Within DFT (PBEsol), the (100) facet of monoclinic W<sub>2</sub>MoSi<sub>6</sub> (tungsten molybdenum silicide) in C2/m, monoclinic (7.8 Å film) is found to have a density of states within about 0.2 eV of the Fermi energy of 0.606 states/eV per atom. Within PET-OMAD-S (machine-learned potential), Mg4Zn2S3Te3 in Cm is found to have an incompressibility of 47 GPa. The (11-20) surface of Al2NP in P3m1 (3.5 Å film) was studied in DFT (PBE), where its specific surface energy equals 0.34 J m-2. Within DFT (PBE), a (100)-oriented surface of tetragonal indium gallium aluminum nitride (InGaAl₂N₄) in I4̄ (film 11.5 angstroms in thickness) is found to have an average distance from each atom to its closest neighbor of 1.898 Å, a film thickness (nucleus to nucleus) of 10.72 Å and a minimum distance between any two atoms of 1.490 Å. Within DFT-LDA, CsRbLiInCl₆ in F4̄3m, cubic is found to have an average ε<sub>∞</sub> of 3.207, a static refractive index n(0) averaged over directions of 1.791 and a birefringence (n<sub>e</sub> − n<sub>o</sub>) of 0.000. The (110) surface of zircon-type LuPO4 in I41/amd (7.2 Å film) was studied in HSE06@PBE, where its ionization potential (IP) equals 8.77 eV. monoclinic SnSi<sub>2</sub>Ge<sub>3</sub>N<sub>8</sub> in Pm, monoclinic was studied in r2SCAN meta-GGA, where its hole conductivity effective mass (directional harmonic mean) equals 1.442 m₀ and its E<sub>mix</sub> (ref. SnGe<sub>5</sub>N<sub>8</sub> and SnSi<sub>5</sub>N<sub>8</sub>, both Pm) equals -2.761 meV atom⁻¹. Within DFT (PBEsol), an Al substitutional on Si in rhombohedral zinc metasilicate (ZnSiO<sub>3</sub>) in R32, rhombohedral (25% Al) is found to have a cell length a of 4.923 Å, a unit-cell edge length c of 12.95 Å, an average distance from the dopant site to its 6 nearest neighbors of 1.926 Å and an atomic volume change ΔΩ/Ω<sub>0</sub> of 1.337 %. Within DFT (PBEsol), the neutral Ga self-interstitial in rhombohedral Ga<sub>4</sub>PAs<sub>3</sub> in R3m, rhombohedral (32-atom cell) is found to have a max. displacement of host atoms of 0.212 Å. Within PET-MAD-S 1.6 (machine-learned potential), a Bi substitutional on S (site 6 of 8) in triclinic NbWMo<sub>2</sub>S<sub>8</sub> (niobium tungsten molybdenum sulfide) in P1, triclinic (1 in 16) (remark: doubtful: it includes the strain energy of another functional's geometry) is found to have an energy of substitution of 2.13 eV. Within DFT (PBE), the (010) facet of orthorhombic WMo intermetallic in Cmmm, orthorhombic (11.2 Å film) is found to have a work function Φ of 4.60 eV. monoclinic Ga<sub>2</sub>Al<sub>7</sub>P<sub>3</sub>As<sub>6</sub> in Cm, monoclinic was studied in DFT (PBEsol), where its atomic volume equals 22.0 Å^3/atom. Within LDA+U, the (100) facet of tetragonal zirconium titanate (ZrTiO<sub>4</sub>) in I-4m2, tetragonal (3.9 Å film) is found to have an ionization potential (IP) of 7.28 eV. The (110) facet of tetragonal FeCoPtNi intermetallic in P4mm, tetragonal (7.3 Å film) was studied in EAM (force field), where its specific surface energy equals 2.30 J m-2. Within DFT (PBE), a neutral Mg monovacancy in hexagonal MgZnSe<sub>2</sub> (magnesium zinc selenide) in P6<sub>3</sub>mc, hexagonal (32-atom cell) is found to have an average nearest-neighbor outward relaxation at the defect site of -0.049 Å and a max. displacement of host atoms of 0.069 Å. A neutral Pt monovacancy (next to 3 In and 6 Y) in trigonal YPtIn intermetallic in P31m, trigonal (27-atom cell, from the pure elements) was studied in MACE-MPA-0 (machine-learned potential), where its ΔE<sub>f</sub> equals 2.64 eV. tetragonal lead(IV) sulfide (PbS<sub>2</sub>) in I4/mcm, tetragonal was studied in PET-MAD-S 1.6 (machine-learned potential), where its atomic volume equals 24.0 Å^3/atom. Within r²SCAN+D3(BJ), monoclinic In<sub>6</sub>Te<sub>2</sub>Se<sub>3</sub>S in Cm, monoclinic is found to have a theoretical band gap of 0.84 eV. Within DFT (PBE), the (001) facet of orthorhombic Hf<sub>3</sub>Co<sub>2</sub>Ge<sub>3</sub> (hafnium cobalt germanide) in Cmcm, orthorhombic (6.6 Å film) is found to have a work function Φ of 4.47 eV. Within PET-MAD-S 1.6 (machine-learned potential), orthorhombic Sc<sub>3</sub>Al<sub>2</sub>N<sub>5</sub> (scandium aluminum nitride) in Immm, orthorhombic is found to have an atomic volume of 10.1 Å^3/atom. trigonal HfSiC<sub>2</sub> in P3m1, trigonal was studied in DFT (PBEsol), where its E<sub>f</sub> equals -0.09 eV/atom. Within MACE-MPA-0 (machine-learned potential), HfGeO4 in I41/a is found to have an E<sub>f</sub> of -2.78 eV/atom. A 2D sheet of MoTaSeS<sub>3</sub> was studied in r2SCAN meta-GGA, where its average distance from each atom to its closest neighbor equals 2.451 Å, its out-of-plane distance between the outermost atoms equals 3.242 Å, its cell length a equals 3.310 Å, its unit cell dimension b equals 5.734 Å, its average distance d<sub>avg</sub> from Se to the 3 nearest atoms equals 2.573 Å and its average distance d<sub>avg</sub> from S to the 3 nearest atoms equals 2.437 Å. The (001) facet of TiSi2-type titanium digermanide (11.0 Å film) was studied in DFT-LDA (remark: doubtful: it includes the strain energy of another functional's geometry), where its specific surface energy equals 1.90 J m-2.